Calculated properties

Ge dangling bond (backed by three O) with added H near the interface of nitrided GeO2 on Ge(001), 5.1 Å from interface 1 on the amorphous GeO2 side by r²SCAN (remark: one site in one model; shallow levels aren't counted; a lower structure may be missing) -> stable defect charge state q from VBM to CBM of Ge 0.00 e
Si dangling bond (backed by two O and one Ge) with added F near the interface of SiO2 on Ge(001), 1.1 Å from interface 2 on the amorphous SiO2 side by HSE06 (remark: one site in one model; shallow levels aren't counted; a lower structure may be missing) -> stable defect charge state q from VBM to CBM of Ge 0.00 e